First-principles data

When the P4_2/mnm zinc fluoride (100)/P2_1/c tricalcium tungstate (010) interface is calculated with r²SCAN+rVV10, the work of separation is 1.73 J/m², the shortest distance across is 1.89 Å and the interface dipole is 1.08 eV. We ran r²SCAN+rVV10 on the P6_3/mcm Sc5Si3 (10-10)/Pmc2_1 InGaN2 (100) [wurtzite (11-20)] interface and found that its shortest distance across is 2.00 Å and its interface dipole is -0.686 eV. When the P6_3mc aluminum nitride (11-20)/Pna2_1 zinc germanium nitride (010) heterointerface is calculated with r²SCAN+rVV10 with HSE06 band edges, the valence offset (film less substrate) is -0.832 eV and the conduction offset (film less substrate) is 1.55 eV. We ran DFT (r2SCAN) on Al2OZr6 (Fm-3m) and found that its bulk modulus is 124 GPa. We ran DFT (r2SCAN) on Ga2NTa5(103) surface (I4/mmm) and found that its work function is 3.67 eV. When Fm-3m potassium telluride (111) contacted by Fm-3m aluminum (111), coincidence cell 2 is calculated with r²SCAN+rVV10 with HSE06 band edges (remark: this method failed a lab check: a barrier's change between two metals on one substrate), the electron barrier is 0.773 eV and the hole barrier is 2.01 eV. When the InGaAs (In fraction 0.3125)/InAlAs (In fraction 0.25) heterojunction on In0.25Al0.75As(001) is calculated with HSE06 + SOC, the electron barrier from the first layer into the second is 0.710 eV, the hole barrier from the first layer into the second is 0.417 eV, the computed first layer's gap is 0.801 eV and the computed second layer's gap is 1.93 eV. We ran r²SCAN+rVV10 with HSE06 band edges on Pm-3m Ti3AlN(110) on F-43m BN(110) (remark: this method failed a lab check: a barrier's change between two metals on one substrate) and found that its electron barrier is 2.94 eV and its hole barrier is 2.85 eV. When the Fm-3m gold (100)/Cmce potassium peroxide (010) interface is calculated with r²SCAN+rVV10 (remark: this method failed a lab check: work of separation), the work of separation is 0.601 J/m². We ran r²SCAN+rVV10 on a zirconium trisulfide/cadmium iodide van der Waals heterostructure and found that its binding energy is 12.5 meV/Å², its spacing is 3.58 Å and its interface dipole is 0.0128 eV. When a film of titanium aluminide (101) on TiO2-terminated strontium titanate (001) (cubic perovskite structure) is calculated with r²SCAN+rVV10 (remark: this method failed a lab check: a work of adhesion's change between two substrates), the work of separation is 2.05 J/m², the work of adhesion (at most twice the metal's surface energy) is 2.05 J/m² and the contact angle is 90.0 degrees. We ran r²SCAN+rVV10 with HSE06 band edges on the I-42m copper zinc germanium selenide (001)/F-43m boron nitride (100) heterointerface and found that its valence offset (film less substrate) is 0.963 eV and its conduction offset (film less substrate) is -4.03 eV. When a hafnium nitride chloride/tin disulfide van der Waals heterostructure is calculated with r²SCAN+rVV10 with HSE06 band edges (remark: this method failed a lab check: barrier for holes), the hole barrier from the lower sheet into the upper is 0.0885 eV. We ran r²SCAN+rVV10 with HSE06 band edges on P6_3mc gallium nitride (11-20) contacted by Pm-3m NdCd (100) (remark: this method failed a lab check: a barrier's change between two metals on one substrate; 4f levels left out) and found that its electron barrier is 1.41 eV and its hole barrier is 1.79 eV. We ran r²SCAN+rVV10 on the Pnnm nickel diantimonide (010)/Fd-3m germanium (111) interface, coincidence cell 4 and found that its shortest distance across is 2.52 Å and its interface dipole is -0.302 eV. We ran r²SCAN+rVV10 on the P-3m1 magnesium antimonide (0001)/R-3m RbTmO2 (10-14) interface and found that its work of separation is 1.01 J/m², its shortest distance across is 1.96 Å and its interface dipole is 2.05 eV. We ran r²SCAN+rVV10 with HSE06 band edges on the I4/mmm K2MgH4 (001)/R-3 zinc silicate (21-31) heterointerface and found that its valence offset (film less substrate) is 0.834 eV and its conduction offset (film less substrate) is 0.587 eV. When F-43m CuCl(110) on Ia-3 In2O3(110) is calculated with r²SCAN+rVV10 with HSE06 band edges, the valence offset (film less substrate) is 1.72 eV and the conduction offset (film less substrate) is 1.48 eV. We ran r²SCAN+rVV10 with HSE06 band edges on the P2/c nickel tungstate (010)/Cmc2_1 disilicon dinitride oxide (010) heterointerface and found that its valence offset (film less substrate) is -1.47 eV and its conduction offset (film less substrate) is -4.23 eV. When the P-1 HZO (110) [baddeleyite (110)]/R3c lithium niobate (11-20) interface is calculated with r²SCAN+rVV10, the work of separation is 2.08 J/m², the shortest distance across is 2.01 Å and the interface dipole is -0.703 eV. We ran a learned potential, on a structure that the potential relaxed and DFT didn't on B4Hf2Hg4MgTi2 (P-3m1) and found that its volume by a learned potential, on a structure that it relaxed and DFT didn't is 15.01 Å³ per atom, its formation energy by a learned potential, on a structure that it relaxed and DFT didn't is -0.575 eV per atom and its energy above rivals by a learned potential, on a structure that it relaxed and DFT didn't is 31 meV per atom. When the Fm-3m magnesium oxide (100)/Pnma neodymium(III) sulfide (101) interface is calculated with r²SCAN+rVV10, the work of separation is 0.432 J/m², the shortest distance across is 2.64 Å and the interface dipole is -0.571 eV. When the F-43m aluminum antimonide (110)/Pnnm tetraindium tritelluride (010) heterointerface is calculated with r²SCAN+rVV10 with HSE06 band edges, the valence offset (film less substrate) is -0.451 eV and the conduction offset (film less substrate) is 0.637 eV. When MgN3Ta4 (P-1) is calculated with DFT (r2SCAN), the bulk modulus is 247 GPa.